Computed values

## CoLaPt₃Rh (Imma, #74)
HSE06 results
remark: not the ground state
total magnetic moment per atom: 0.5 μ_B/atom

## SSc₆Se₅ (010) surface (C2/m, #12), thickness t = 17.1 Å
r2SCAN results
work function: 3.0 eV

## MgLa2Al (P4/mmm)
AM05 results
mean density of states in a window of roughly ±0.4 eV centred on EF: 0.866 states/eV per atom

## Br₂S₂Zr, Sb(S) center (site 1 of 2) in a sheet, dopant: Sb, 8.33%
WC results
remark: doubtful
ionisation energy: 5.4 eV

## Ni₄O₈Sr (R-3m, #166), Al(O) center (site 2 of 2), 1 out of 16
PBEsol results
mean density of states in a window of roughly ±0.4 eV centred on EF: 0.470 states/eV per atom
spin polarization P close to the Fermi level: 27.02 %
M_tot per cell: 6.981 Bohr magnetons
maximum atom-resolved spin moment: 1.206 Bohr magnetons

## Co₃Ir₃MoW (P-6m2, #187), neutral V(Ir) center, 24 atoms/cell
PBEsol results
mean density of states in a window of roughly ±0.4 eV centred on EF: 0.830 states/eV per atom
spin polarization P close to the Fermi level: 0.26 %
maximum atom-resolved spin moment: 0.608 Bohr magnetons

## Y2CrMoCSi2 (Cm)
PBEsol+DMFT results
largest local d moment surviving at long times in the paramagnet: 0.286 Bohr magnetons
maximum equal-time d-shell moment: 1.970 Bohr magnetons
quasiparticle mass enhancement factor m*/mb: 1.188

## C₄Si₂Ti₅W (P3m1, #156), Bi(Si) center (next to 6 Ti), 1 out of 8
HSE06 results
ΔE_sub: 1.5 eV

## Al₃BaCu₆Eu₂ (C2/m, #12)
r2SCAN results
mean density of states in a window of roughly ±0.4 eV centred on EF: 1.194 states/eV per atom
spin polarization P close to the Fermi level: 60.95 %
Γ-point frequency of the computational cell's topmost phonon branch: 328.7 cm⁻¹
maximum atom-resolved spin moment: 6.871 Bohr magnetons
mixing energy relative to BaCu₂Al and EuCu₂Al in the R-3m structure: 17.15 meV atom⁻¹

## Cu₄InPd₇ (001) surface (P-1, #2), thickness t = 6.6 Å
HSE06 results
theoretical energy band gap: 0.0 eV

## Ca₂FeN₂ (001) surface (C2/m, #12), thickness t = 22.5 Å
PBEsol results
remark: not the ground state
total magnetic moment per atom: 0.4 μ_B/atom

## Ag₃Au₂ (I4/mmm, #139)
HSE06 results
mean density of states in a window of roughly ±0.4 eV centred on EF: 0.214 states/eV per atom

## Co4Pd3Pt2Ni4 (Cm)
r2SCAN results
mean density of states in a window of roughly ±0.4 eV centred on EF: 0.884 states/eV per atom
spin polarization P close to the Fermi level: -68.41 %
maximum atom-resolved spin moment: 2.100 Bohr magnetons

## Au₆CuSn₁₂ (11-20) surface (R-3, #148), thickness t = 12.1 Å
HSE06 results
work function: 4.1 eV

## TaNiCu (P-6m2), (11-20) surface, 8.3 Å film
rMS-RPBEl results
work function: 4.6 eV

## Ru2CoNi3Al6 (P3m1), neutral Al-on-Ni antisite (site 1 of 3), 36-atom cell, from the pure elements
HSE06 results
remark: doubtful: it includes the strain energy of another functional's geometry
formation energy: 1.2 eV

## GaInLa₆Mn₂S₁₄ (P3, #143)
r2SCAN+rVV10 results
remark: not the ground state
theoretical energy band gap: 1.5 eV

## CaCr₂O₆ (C2/m, #12), Y(Ca) center, 1 out of 4
PBEsol+SOC results
M_tot per cell: 8.999 Bohr magnetons
maximum atom-resolved spin moment: 1.227 Bohr magnetons
largest orbital moment magnitude on any atom: 0.020 Bohr magnetons

## Hf₂PtS₃Se₃, Bi(Se) center (site 1 of 3) in a sheet, 1 out of 9
MS1 results
remark: doubtful
work function: 4.9 eV

## AlN₇Sc₆ (R-3m, #166)
r2SCAN+D3(BJ) results
E_f: -2.1 eV/atom

## Cd₃S₃SeZn (Cm, #8), Ga(Zn) center, 1 out of 4
SevenNet-l3i5 (machine-learned potential) results
ΔE_sub: 0.3 eV

## ordered MoS₀.₅Te₁.₅ (P3m1, #156), neutral V(Mo) center (site 4 of 4), 36 atoms/cell
r2SCAN+rVV10 results
mean outward displacement of first-shell atoms from the defect site: -0.084 Å
maximum host-atom displacement Δr_max: 0.110 Å

## Mo3VSe4Te4 (P3m1), S substituting for Te (site 4 of 4), 25% S
r2SCAN+rVV10 results
a-axis length: 3.382 Å
c-axis lattice parameter: 26.71 Å
mean dopant–neighbour distance over the 3 closest atoms: 2.450 Å
change in cell volume per atom: -4.218 %

## InGaSb2 (Pmn21), Al substituting for In (site 2 of 2), 1 in 8
OFR2 results
remark: doubtful: it includes the strain energy of another functional's geometry
ΔE_sub: 0.0 eV